{"compound": "a-In–Ga–Zn–O with cation ratio In:Ga:Zn = 2:1:3", "system": "O atom (bonded to 2 In and 1 Ga; 2.79 Å from the defect) at interstitial H (charge +1; as a hydroxyl; nearest metals Zn at 2.4 Å, Ga at 2.4 Å, In at 2.4 Å, Zn at 2.6 Å and In at 2.7 Å)", "method": "LAK on r2SCAN geometries", "remark": "such values missed their lab check; a learned potential made the glass; includes a lasting rearrangement of the glass; the sign means little, as η is near 1", "quadrupole coupling C_Q of ¹⁷O [MHz]": -4.77}
{"compound": "a-In-Ga-O (cation ratio In:Ga = 1:5)", "system": "O atom (bonded to 1 In and 2 Ga; 2.72 Å from the defect) at interstitial H (charge -1; as H on metal; nearest metals Ga at 1.6 Å, In at 2.3 Å, Ga at 3.0 Å, In at 3.1 Å and Ga at 3.2 Å)", "method": "LAK on r2SCAN geometries", "remark": "such values missed their lab check; a learned potential made the glass; usually not the lowest form at this charge", "quadrupole coupling C_Q of ¹⁷O [MHz]": 5.34}
{"compound": "a-Ga-Zn-O (cation ratio Ga:Zn = 2:1)", "system": "O atom (bonded to 3 Ga at 1.82 to 1.99 Å), quenched sample no. 3, free of defects", "method": "DFT (r2SCAN)", "remark": "such values missed their lab check; a learned potential made the glass", "quadrupole coupling C_Q of ¹⁷O [MHz]": 5.49, "field-gradient asymmetry η": 0.62}
{"compound": "amorphous In-Ga oxide (In:Ga = 2:1)", "system": "O atom (bonded to 3 In and 1 Ga; 2.69 Å from the defect) at an O vacancy (charge +2; the missing O was bonded to 2 In and 2 Ga; nearest metals Ga at 2.3 Å, Ga at 2.3 Å, In at 2.4 Å, In at 2.4 Å and In at 3.6 Å)", "method": "HSE06 on r2SCAN geometries", "remark": "such values missed their lab check; a learned potential made the glass", "quadrupole coupling C_Q of ¹⁷O [MHz]": 2.74}
{"compound": "amorphous InGaZnO4", "system": "O atom (bonded to 2 Ga and 1 Zn; 2.58 Å from the defect) at an O vacancy (charge +2; the missing O was bonded to 1 In, 1 Ga and 2 Zn; nearest metals Zn at 2.2 Å, Zn at 2.4 Å, Ga at 2.5 Å, In at 2.6 Å and Ga at 3.5 Å)", "method": "HSE06 on r2SCAN geometries", "remark": "such values missed their lab check; a learned potential made the glass", "quadrupole coupling C_Q of ¹⁷O [MHz]": 4.02}
{"compound": "a-In–Ga–Zn–O with cation ratio In:Ga:Zn = 5:1:3", "system": "O atom (bonded to 1 In, 1 Ga and 2 Zn; to 1 Ga and 2 Zn without the defect; 2.74 Å from the defect) at an O vacancy holding one H (charge -1; as H on metal; the missing O was bonded to 2 In and 2 Zn; nearest metals In at 1.6 Å, In at 2.0 Å, Zn at 2.1 Å, Zn at 3.2 Å and Zn at 3.5 Å)", "method": "DFT (r2SCAN)", "remark": "such values missed their lab check; a learned potential made the glass; metals trap two of the electrons, and in HSE06 such forms are almost never as stable as charge +1", "quadrupole coupling C_Q of ¹⁷O [MHz]": 3.56, "field-gradient asymmetry η": 0.69}
{"compound": "a-Ga-Zn-O (cation ratio Ga:Zn = 1:2)", "system": "O atom (bonded to 3 Zn; 2.99 Å from the defect) at an O vacancy (charge +2; the missing O was bonded to 1 Ga and 3 Zn; nearest metals Zn at 2.1 Å, Zn at 2.3 Å, Zn at 2.5 Å, Ga at 3.1 Å and Zn at 3.3 Å)", "method": "DFT (r2SCAN)", "remark": "such values missed their lab check; a learned potential made the glass; includes a lasting rearrangement of the glass", "quadrupole coupling C_Q of ¹⁷O [MHz]": 6.02, "field-gradient asymmetry η": 0.43}
{"compound": "a-Ga-Zn-O (cation ratio Ga:Zn = 1:5)", "system": "O atom (bonded to 4 Zn; 3.16 Å from the defect) at an O vacancy (charge 0; the missing O was bonded to 1 Ga and 3 Zn; nearest metals Zn at 1.5 Å, Zn at 1.6 Å, Zn at 1.6 Å, Ga at 2.6 Å and Zn at 3.2 Å)", "method": "HSE06 on r2SCAN geometries", "remark": "such values missed their lab check; a learned potential made the glass", "quadrupole coupling C_Q of ¹⁷O [MHz]": -2.13}